Calculated properties

crystal; symmetry; functional; intensity reflection coefficient at 450 nm [%]; intensity reflection coefficient at 550 nm [%]; intensity reflection coefficient at 633 nm [%]; intensity reflection coefficient at 650 nm [%]
trigonal La2RhGe6; P-3m1; r2SCAN; 59; 62; 61; 62
rhombohedral MgPt4CuAl2; R-3m; r2SCAN; 46; 49; 57; 60
Ca4ZrNb3N8; R-3m; r2SCAN; 31; 26; 15; 13
orthorhombic SrNiSi; Pnma; r2SCAN; 38; 44; 46; 46
monoclinic V6BC3; P21/m; r2SCAN; 51; 55; 57; 57
hexagonal LaPt4Zn; P-6m2; r2SCAN; 48; 57; 57; 58
monoclinic RhZnAl3; P21/c; r2SCAN; 57; 57; 54; 53
Ba2Al2Ge2P; C2/m; r2SCAN; 41; 37; 36; 36
MoRu2Zn; Fm-3m; r2SCAN; 69; 66; 63; 63
rhombohedral SrCu2Ag; R3m; r2SCAN; 52; 57; 65; 67
rhombohedral Sc4MgCu2Ag; R-3m; r2SCAN; 43; 44; 46; 47
BaPdGa; C2/m; r2SCAN; 43; 58; 65; 65
hexagonal Y3Mg3IrCuGa; P-6; r2SCAN; 57; 62; 59; 58
Sm3Rh4Sn13; Pm-3n; r2SCAN; 62; 59; 58; 59
tetragonal CaNiIn5; P4/mmm; r2SCAN; 70; 69; 69; 70
CaNi2Sn2; I4/mmm; r2SCAN; 42; 41; 38; 39
tetragonal Y2Pt4Ga3Si; P-4m2; r2SCAN; 46; 49; 61; 61
rhombohedral AgTiS2; R-3m; r2SCAN; 23; 26; 33; 34
monoclinic Sr3Ni4In2; C2/m; r2SCAN; 52; 53; 54; 54
tetragonal Sc5PtAg4; P4/mmm; r2SCAN; 33; 34; 47; 50
perovskite-type ErRh3B; -; r2SCAN; 63; 53; 54; 54
Sc2CuSi; Amm2; r2SCAN; 42; 52; 53; 51
orthorhombic YAu2Si; Cmcm; r2SCAN; 53; 52; 47; 47
tetragonal TiNi7Sb2As2; I4/mmm; r2SCAN; 56; 62; 64; 66
orthorhombic TiAsS; Immm; r2SCAN; 54; 50; 52; 52
orthorhombic ordered Ba0.5Sr0.5PtSn2; Amm2; r2SCAN; 44; 43; 44; 44
tetragonal Zr3Cu4Sn4; I-42m; r2SCAN; 45; 46; 51; 52
orthorhombic La5IrSn2; Pbam; r2SCAN; 42; 45; 48; 48
tetragonal La2Ga2Al5; P4/mmm; r2SCAN; 67; 67; 64; 64
monoclinic Ni3Sb2Se2; C2/m; r2SCAN; 49; 53; 54; 54
tetragonal Y5Rh4Zn; P4/mmm; r2SCAN; 36; 45; 56; 58
monoclinic Rb4AuBr7; C2/m; r2SCAN+rVV10; 7; 22; 31; 32